Simulation summary

| Crystal | Space group | System | Method | Result |
|---|---|---|---|---|
| molybdenum diarsenide (MoAs2) | #36 | at 6 GPa | DFT (r2SCAN) | density of states within about 0.2 eV of the Fermi level 0.163 states/eV per atom |
| cobalt ruthenium phosphide CoRuP2 | #11 | - | DFT (r2SCAN) | density of states within about 0.2 eV of the Fermi level 0.300 states/eV per atom |
| TiMoN2 | P63/mmc | - | DFT (PBEsol) | density of states within about 0.2 eV of the Fermi level 0.408 states/eV per atom; shear modulus (Hill average) 211.0 GPa; Young's modulus (Hill average) 522.5 GPa; elastic constant C11 559.3 GPa; elastic constant C12 222.2 GPa; elastic constant C13 173.5 GPa |
| W2B | I4/mcm | at 6 GPa | r2SCAN+SOC | density of states within about 0.2 eV of the Fermi level 0.513 states/eV per atom |
| zirconium manganese gallium carbide ZrMnGaC | #187 | on the lattice of TiMnGaC | WC | density of states within about 0.2 eV of the Fermi level 0.586 states/eV per atom; spin polarisation near the Fermi level -20.73 %; largest spin moment on one atom 1.006 μB; magnetocrystalline anisotropy (positive for an easy axis) -0.046 meV/atom; magnetocrystalline anisotropy per volume (positive for an easy axis) -0.619 MJ/m³; orbital moment of the most magnetic element 0.005 μB |
| TiNbBi | P4/nmm | - | SCAN+rVV10 | density of states within about 0.2 eV of the Fermi level 0.486 states/eV per atom |
| strontium aluminum bromide SrAlBr6 | #225 | - | AM05 | density of states within about 0.2 eV of the Fermi level 1.111 states/eV per atom; elastic constant C11 55.73 GPa; elastic constant C12 4.43 GPa; elastic constant C44 -1.71 GPa |
| vanadium chromium antimonide V3Cr3Sb2 | #155 | - | rSCAN | density of states within about 0.2 eV of the Fermi level 0.777 states/eV per atom |
| MoRu3Co2 intermetallic | #187 | - | PBEsol+SOC | density of states within about 0.2 eV of the Fermi level 1.098 states/eV per atom; largest spin moment on one atom 1.037 μB; largest orbital moment on one atom, in size 0.058 μB |
| Ca2Pt2Al intermetallic | #71 | +1.5% uniaxial strain along [001] | DFT-LDA | density of states within about 0.2 eV of the Fermi level 0.421 states/eV per atom |
| Co4Ru5 intermetallic | #139 | +2% uniaxial strain along [110] | DFT-LDA | density of states within about 0.2 eV of the Fermi level 1.264 states/eV per atom |
| Hf3TaSn2 intermetallic | #164 | - | DFT (r2SCAN) | density of states within about 0.2 eV of the Fermi level 0.456 states/eV per atom; shear modulus (Hill average) 45.49 GPa; Young's modulus (Hill average) 122.7 GPa; elastic constant C11 209.4 GPa; elastic constant C12 112.6 GPa; elastic constant C13 81.34 GPa |